Simulation summary

Crystal  Space group  Method  Remark  E_f [eV/atom]  observed
Pb2OFI  Cmme, No. 67  PBEsol  -  -1.48  -
SiGe2P3  P-1, No. 2  r2SCAN+rVV10  doubtful: it includes the strain energy of another functional's geometry  -0.06  -
FrNa2I2Br  Cm, No. 8  r2SCAN  -  -1.71  -
Al4PN2Sb  P-4m2, No. 115  HSE06  -  -0.55  -
Ba2AgAu4Sb3  P-4m2, No. 115  PBEsol  -  -0.59  -
MgZn5S3Se3  P3m1, No. 156  r2SCAN  -  -1.02  -
ZnCd2HgS3Se  Pm, No. 6  vdW-DF3-opt2  -  -0.56  -
TaNbWAg3  Pm, No. 6  BLYP  doubtful: it includes the strain energy of another functional's geometry  0.49  -
IrAgCu2  Pmm2  PBEsol  -  0.27  -
Sr4Ag2N  I4/mmm  r2SCAN+SOC  -  -0.38  -
Cs2KMoBr6  Fm-3m, No. 225  LDA  doubtful: it includes the strain energy of another functional's geometry  -1.51  -
HgGa4P4Se  R3m, No. 160  r2SCAN  -  -0.45  -
LaNbS4  C2/c, No. 15  r2SCAN  -  -1.65  -
ordered SnS0.5Se0.5  I41/amd, No. 141  r2SCAN  -  -0.40  -
Ba2SiS4  Ama2, No. 40  HSE06  -  -1.76  -
WSe2  P42/mnm, No. 136  PBEsol  -  -0.11  WSe2 (P63/mmc): formation enthalpy -185.3 kJ/mol, or -0.6402 eV/atom (298 K)